[LDA] tetragonal Si₅C₃ (P-4m2), under 6 GPa: calculated energy band gap = 0.00 eV
[HSE06] SrAu2GeS4 (I222): calculated energy band gap = 1.45 eV